When C49 ZrSi2 (partner: Al(111), face: (0 2 1)) is calculated with r²SCAN+rVV10, the work of adhesion to Al(111) (r2SCAN+rVV10) is 2.04 J m-2, the wetting ratio with the aluminum (111) surface calculated using r2SCAN with the rVV10 van der Waals correction is 0.93 and the excess energy per unit area of the interface with aluminum (111) at the r²SCAN+rVV10 level is 0.73 J m-2. When WAlGe in P3_212, #153 is calculated with r²SCAN+rVV10, the work of adhesion to Al(111) (r2SCAN+rVV10) is 3.12 J m-2, the excess energy per unit area of the interface with aluminum (111) at the r²SCAN+rVV10 level is 0.28 J m-2 and the wetting ratio with the aluminum (111) surface calculated using r2SCAN with the rVV10 van der Waals correction is 1.425. When scheelite-type HfGeO4 is calculated with r²SCAN+rVV10, the work of adhesion to Al(111) (r2SCAN+rVV10) is 1.91 J m-2, the excess energy per unit area of the interface with aluminum (111) at the r²SCAN+rVV10 level is 0.62 J m-2 and the wetting ratio with the aluminum (111) surface calculated using r2SCAN with the rVV10 van der Waals correction is 0.87. We ran r²SCAN+rVV10 on Hf3SnO8 in P-1, #2 (partner: Al(111), face: (1 0 0)) and found that its work of adhesion to Al(111) (r2SCAN+rVV10) is 2.15 J m-2, its wetting ratio with the aluminum (111) surface calculated using r2SCAN with the rVV10 van der Waals correction is 0.98 and its excess energy per unit area of the interface with aluminum (111) at the r²SCAN+rVV10 level is 1.03 J m-2.